{"compound": "As3BiLa2Pd4", "space_group": "P-4m2, no. 115", "method": "DFT (r2SCAN)", "average Bader volume of La [Å³]": 22.4, "average Bader volume of Pd [Å³]": 19.7, "average Bader volume of Bi [Å³]": 24.1, "average Bader volume of As [Å³]": 20.6}